First-principles data

At the GGA-PBE level, hexagonal MgCdSe2 (P63mc) shows a mean atomic volume of 28 Å³/atom. At the GGA-PBE level, the (0 0 1) monoclinic Ni3In2Bi2 surface (C2/m) (10.4 Å slab) shows a surface energy σ of 0.7 J/m2. At the GGA-PBEsol level, orthorhombic InGaAsN (Pmm2) shows a DOS within ~0.4 eV of EF of 0.248 states/eV per atom and a mixing energy relative to InGaN2 and InGaAs2 in the P-4m2 structure of 232.6 meV atom⁻¹. At the r2SCAN meta-GGA level, a 2D sheet of monoclinic ScTaS6 (Pm) (layer count 1) (remark: doubtful: it includes the strain energy of another functional's geometry) shows a formation energy per atom of -1.1 eV atom⁻¹. According to GGA-PBEsol, monoclinic Sc2In2Al3GaN8 (C2/m) has an effective mass of electrons of 0.36 m₀. According to PBE+D4, a 2D sheet of monoclinic SbPO4 (P21/m) (layer count 1) has a cleavage energy Ecl of 0.7 J/m2. At the HSE06 hybrid DFT level, a slab cut parallel to the (110) plane of ThSiO4 (film thickness ~13 Å) shows a computed direct band gap of 5.924 eV. At the GGA-PBEsol level, the (1 0 0) tetragonal Mg2SnSiN4 surface (I-4) (4.7 Å slab) shows an E_vac − E_CBM of 3.6 eV. According to SevenNet-l3i5 (machine-learned potential), monoclinic Ir2PtCoSi4 (Pm) has a mean atomic volume of 14 Å³/atom. At the HSE06@PBE level, the (1 0 0) orthorhombic InAl2As2Sb surface (Imm2) (6.3 Å slab) shows a valence band maximum below the vacuum level of 5.3 eV. At the HSE03 level, the (0 0 1) monoclinic GeSiO4 surface (P2/c) (9.3 Å slab) shows a computed energy gap of 4.7 eV. At the GGA-PBEsol level, the (0 1 0) monoclinic ZrTiO4 surface (P21/m) (7.7 Å slab) shows an E_vac − E_CBM of 3.6 eV. According to r2SCAN meta-GGA, the (1 0 0) tetragonal NaCuSe surface (P4/nmm) (10.1 Å slab) has a valence band maximum below the vacuum level of 3.6 eV. According to PBE+D3(BJ), rhombohedral Al2PAs (R3m) (remark: doubtful: it includes the strain energy of another functional's geometry) has a formation energy per atom of -0.5 eV atom⁻¹. According to SCAN, the (001) surface of rock-salt NaF (Fm-3m) (6.9 Å film) has an E_vac − E_CBM of 0.7 eV. According to r2SCAN+D3(BJ), triclinic Sb4SeTe5 (P-1) has a computed energy separation between the highest filled and lowest empty states of 0.125 eV. According to GGA-PBEsol, a (111) film of CaCl2 (about 8 Å thick) has an E_vac − E_CBM of 2.1 eV. At the GGA-PBEsol level, neutral Ag on the As site (Ag(As)) (next to 3 Ag) in hexagonal Sr2PtAgAs2 (P-6m2) (24 atoms/cell) (remark: doubtful: the average over energy may be far from the value at the Fermi level itself, and can even change the other way) shows a DOS within ~0.4 eV of EF of 0.289 states/eV per atom. At the PET-MAD-S 1.6 (machine-learned potential) level, a 2D sheet of 2H-TaS2 (P63/mmc) (layer count 1) (remark: doubtful: it includes the strain energy of another functional's geometry) shows a formation energy per atom of -1.2 eV atom⁻¹. According to GGA-PBEsol, a substitutional Si impurity at the Ga site (Si(Ga)) in cubic LiAg2Ga (Fm-3m) (1 out of 8) has an energy of substitution of 0.5 eV. At the HSE06@PBE level, rhombohedral ZnSiN2 (R3m) shows a computed energy gap of 2.2 eV. According to PET-OMat-S (machine-learned potential), a substitutional Sn atom (Sn(Tl)) in alpha-Tl (1 out of 36) has an energy of substitution of 0.0 eV. At the DFT-LDA level, the (1 0 0) monoclinic Mg2ZnO3 surface (P21/m) (10.2 Å slab) shows a work function Φ of 5.5 eV. At the MACE-MPA-0 (machine-learned potential) level, PdPt3Se8 (R-3) shows a mean atomic volume of 20 Å³/atom. At the GGA-PBE level, N substituting for O in KBe2BO3F2 (R32) (1 in 12) shows a net magnetic moment of the simulation cell (spin only) of 1 μB and a maximum local spin moment of 0.402 μB. At the DFT-LDA level, a sheet of Sn2S3Se (Cm) (2 layers) shows an effective mass of electrons of 0.35 m₀. According to LAK, a sheet of HfZrSn4S12 has an E_vac − E_CBM of 5.5 eV. According to SCAN, Hf substituting for Zr in ZrTa2C3 (P-3m1) (1 in 4) has a DOS within ~0.4 eV of EF of 0.275 states/eV per atom. According to GGA-PBE, a substitutional B impurity at the Si site (B(Si)) (site 3 of 5) in 15R-SiC (1 out of 20) has a lattice parameter a of 3.077 angstrom, a c of 37.80 angstrom, an average nearest-neighbor distance at the 4-coordinate dopant site of 1.769 angstrom and a ΔV_atom/V_atom of -1.627 %. According to HSE06@PBE, the (100) surface of In2TeS (Pmn21) (8.4 Å film) has a computed direct band gap of 1.700 eV. At the GGA-PBE level, VAlBi (P3112) shows a DOS within ~0.2 eV of EF of 0.608 states/eV per atom, a spin polarisation of the electronic states near the Fermi level of 28.53 % and a maximum local spin moment of 0.748 μB. At the PET-OMat-S (machine-learned potential) level, the (0 1 0) orthorhombic Ti3MoN2 surface (Imm2) (6.3 Å slab) shows a surface energy σ of 1.8 J/m2.